{"formula": "single Au adatom at an A step (with a square microfacet) of Os(0001)", "xc": "r2SCAN+rVV10", "remark": "this method missed its lab check on barriers", "upper-terrace surface diffusion activation energy, hop mechanism [eV]": 0.146, "Ed for hopping along the lower side of the step edge [eV]": 0.517, "E_hop for descent over the step (from the upper edge) [eV]": 0.121, "EES (hopping), descent saddle relative to terrace saddle [eV]": -0.213}
{"formula": "single In adatom at an A step (with a square microfacet) of Pt(111)", "xc": "GGA-PBEsol", "remark": "the same calculation in r2SCAN+rVV10 missed its lab check on barriers", "upper-terrace surface diffusion activation energy, hop mechanism [eV]": 0.102, "Ed for hopping along the lower side of the step edge [eV]": 0.435, "E_hop for descent over the step (from the upper edge) [eV]": 0.191, "EES (hopping), descent saddle relative to terrace saddle [eV]": 0.077, "downhill exchange barrier at the step, from the upper edge [eV]": 0.674, "ES barrier for descent by exchange, E_saddle(step) − E_saddle(terrace) [eV]": 0.559}